DFT results

wurtzite GaN in P63mc, Mn on Ga's site next to S on N's site, charge 0, spin 5/2, about Cs symmetry, nucleus: Ga with 4 N at 1.91 to 1.96 Å, 3.22 Å from the atom with the most spin, mean of 2 alike by PBEsol on HSE06 geometries (remark: the isotropic part lacks core polarization) -> ⁶⁹Ga isotropic hyperfine coupling 14.2 MHz, axial hyperfine coupling constant b of ⁶⁹Ga (with A∥ = a + 2b) 0.81 MHz
zinc blende GaAs in F4̄3m, Ga-site vacancy adjacent to a substitutional Si impurity at the Ga site, charge 0, spin 1, about C1 symmetry, nucleus: Ga with 4 As at 2.45 to 2.52 Å, 5.95 Å from the atom with the most spin by r²SCAN on HSE06 geometries (remark: the ground state is unsure; the isotropic part lacks core polarization; in a test radical the isotropic part was over 25% off the all-electron value) -> ⁶⁹Ga isotropic hyperfine coupling 32.6 MHz, axial hyperfine coupling constant b of ⁶⁹Ga (with A∥ = a + 2b) 3.54 MHz
monoclinic Ga₂O₃, substitutional Cl impurity at the O site adjacent to a substitutional Ca impurity at the Ga site, charge +2, spin 1, on the Ga site with 4 O at a mean 1.84 Å and the O site with 3 Ga at a mean 1.91 Å, about C1 symmetry, nucleus: Ga with 4 O at 1.81 to 1.89 Å, 1.89 Å from the atom with the most spin by DD-PBE0 on HSE06 geometries (remark: the isotropic part lacks core polarization) -> ⁶⁹Ga isotropic hyperfine coupling -30.8 MHz, axial hyperfine coupling constant b of ⁶⁹Ga (with A∥ = a + 2b) -0.63 MHz